- C$_5$Nb$_2$Ta$_3$ (space group No. 12), neutral Ta vacancy (VTa) (site 2 of 2), 30-atom cell, from the pure elements: DFT-PBEsol formation energy 4.4 eV
- Ga5AlSb6 (space group P2), neutral Ga vacancy (site 2 of 3), 24-atom cell, from the pure elements: DFT-PBEsol formation energy 2.0 eV
- antifluorite Na$_2$O, neutral Cu at an interstitial site (Cu$_{i}$), 48-atom cell, O-rich: r2SCAN+rVV10 formation energy 3.7 eV
- FeO$_4$Sb (space group No. 65), neutral Fe vacancy (VFe), 24-atom cell, from the pure elements: DFT-r2SCAN (remark: doubtful: it includes the strain energy of another functional's geometry) formation energy 8.8 eV
- Cd$_5$S$_3$Se$_2$ (space group No. 8), neutral native S interstitial (S$_{i}$), 30-atom cell, from the pure elements: DFT-PBE formation energy 1.4 eV
- triclinic P$_4$Ru, neutral Ru-on-P antisite defect (RuP) (site 1 of 6), 30-atom cell, P-rich: vdW-DF-cx (remark: doubtful: it includes the strain energy of another functional's geometry) formation energy 5.0 eV
- GeSi$_2$ (space group No. 6), neutral Si vacancy (VSi) (site 6 of 8), 24-atom cell, Si-rich: DFT (LDA) (remark: doubtful: it includes the strain energy of another functional's geometry) formation energy 2.7 eV
- SSeW (space group No. 6), neutral S vacancy (VS) (site 2 of 4), 24-atom cell, from the pure elements: r2SCAN+D3(BJ) formation energy 3.6 eV
- As$_3$Ga$_5$Sb$_2$ (space group No. 8), neutral As vacancy (VAs) (site 1 of 3), 30-atom cell, from the pure elements: DFT-PBE formation energy 2.9 eV
- AlLiO$_6$Sn$_2$ (space group No. 146), neutral Li-on-Sn antisite defect (LiSn) (site 1 of 2), 40-atom cell, from the pure elements: DFT-PBE (remark: doubtful: it includes the strain energy of another functional's geometry) formation energy 5.2 eV
- Ti2GeSi3 (space group C222), neutral Ge-on-Ti antisite (site 1 of 3), 24-atom cell, from the pure elements: DFT-r2SCAN (remark: doubtful: it includes the strain energy of another functional's geometry) formation energy 4.7 eV
- Mo$_2$S$_2$Se$_4$W, neutral Mo vacancy (VMo) (next to 6 Se) in a sheet, 27-atom cell, from the pure elements: DFT-PBE formation energy 5.7 eV
- zinc-blende GaP (space group No. 216), neutral H at an interstitial site (H$_{i}$), 32-atom cell, Ga-rich: DFT-PBE formation energy 2.0 eV
- Ca4PBiO (space group I4mm), neutral P interstitial, 35-atom cell, from the pure elements: DFT-PBE formation energy 0.9 eV
- LiSrTiH6 (space group F-43m), neutral Ti vacancy, 36-atom cell, from the pure elements: DFT-PBE (remark: doubtful: it includes the strain energy of another functional's geometry) formation energy 4.2 eV
- As$_2$Co (space group No. 2), neutral Co vacancy (VCo), 36-atom cell, Co-rich: revPBE (remark: doubtful: it includes the strain energy of another functional's geometry) formation energy 2.3 eV
- C$_6$Si$_5$Sn (space group No. 156), neutral Si vacancy (VSi) (site 2 of 5), 48-atom cell, from the pure elements: DFT-r2SCAN formation energy 7.0 eV
- BaZnAsF (space group P4/nmm), neutral Zn vacancy, 32-atom cell, from the pure elements: DFT-PBEsol formation energy 1.7 eV
- B$_2$FeNi (space group No. 38), neutral Fe-on-Ni antisite defect (FeNi), 24-atom cell, from the pure elements: DFT-PBE (remark: doubtful: it includes the strain energy of another functional's geometry) formation energy -0.2 eV
- Br$_2$H$_8$N$_4$Zn (space group No. 12), neutral N-on-Br antisite defect (NBr), 30-atom cell, from the pure elements: DFT-r2SCAN formation energy 5.8 eV
- perovskite AlCTi$_3$, neutral C-on-Al antisite defect (CAl), 35-atom cell, from the pure elements: DFT (LDA) (remark: doubtful: it includes the strain energy of another functional's geometry) formation energy 3.0 eV
- InS$_2$Tl-II, neutral In vacancy (VIn), 28-atom cell, from the pure elements: optB86b-vdW (remark: doubtful: it includes the strain energy of another functional's geometry) formation energy 4.1 eV
- pyrite-type P$_2$Si (space group No. 205), neutral B at an interstitial site (B$_{i}$), 24-atom cell, P-rich: DFT-PBEsol formation energy 1.4 eV
- Hg$_2$MgTe$_3$ (space group No. 156), neutral Te vacancy (VTe) (next to 4 Hg), 24-atom cell, from the pure elements: DFT-PBEsol formation energy 1.4 eV